Calculated properties

monoclinic BaO7Ru2 (C2) by r²SCAN → computed smallest direct gap 0.28 eV